First-principles data

hexagonal TaN (tantalum(III) nitride) in P-6m2, no. 187, cadmium diffusion via vacancies, on Ta's site, paired with a vacancy of Ta / PBEsol on r²SCAN geometries (remark: not checked against measurements) / impurity–vacancy binding energy (positive if attractive): 0.72 eV
hexagonal Ta2AlC in P6_3/mmc, no. 194, iron diffusion via vacancies, on Al's site, paired with a vacancy of Al / PBEsol on r²SCAN geometries (remark: not checked against measurements) / impurity–vacancy binding energy (positive if attractive): -0.10 eV
orthorhombic TiSi (titanium monosilicide) in Pnma, no. 62, indium diffusion via vacancies, on Si's site, paired with a vacancy of Si, axes b < c < a / optB86b-vdW on r²SCAN geometries (remark: not checked against measurements) / impurity–vacancy binding energy (positive if attractive): 0.27 eV
Ni2Al3 in P-3m1, Sc migration by the vacancy mechanism, on Al's site, paired with a vacancy of Al / optB86b-vdW on r²SCAN geometries (remark: not checked against measurements; the host rearranges differently round the pair and the lone vacancy; in the lowest pair an atom of Ni has filled the Al vacancy and left its own site empty) / impurity–vacancy binding energy (positive if attractive): 0.73 eV